{"compound": "(-221) TB in monoclinic HfO2", "method": "r2SCAN meta-GGA", "remark": "not checked against measurements; may depend on the cell's size", "work of separation to the crystal's plain, relaxed faces [J/m²]": 2.81}
{"compound": "solid Al(C4H10NO)(tBu)2 (C4H10NO has SMILES CNCCC[O-])", "system": "molecular crystal, space group Pbcn, 8 formula units per primitive cell, hypothetical packing copied from the Ga analogue", "method": "rev-vdW-DF2", "remark": "this method missed its lab check on differences between like compounds; this functional's sublimation energies depend on the pseudopotentials", "static sublimation energy (no vibrations) [kJ/mol]": 117.3, "sublimation enthalpy at 298 K (estimated as the static energy minus 2RT) [kJ/mol]": 112.3, "energy to separate the crystal into unrelaxed molecules [kJ/mol]": 129.5, "energy change of a free molecule on relaxing from its shape in the crystal [kJ/mol]": -12.2}